First-principles data

Within SevenNet-0 (machine-learned potential), yttrium scandate (P3m1, no. 156) is found to have an average volume per atom of 12.7 Å3/atom.